Simulation summary

According to r²SCAN, YSc2Al9 (P63/mmc) has a formation energy of -0.44 eV/atom.
According to r2SCAN+rVV10, CsI2Cl5 (P21) has a formation energy of -0.86 eV/atom.
At the r²SCAN level, Na7CN2 (C2/m) shows a formation energy of -0.26 eV/atom.
According to r²SCAN, InBr (Cmcm) has a formation energy of -0.77 eV/atom. Measurements on InBr (Cmcm) find a formation enthalpy of -0.9084 eV/atom (298 K).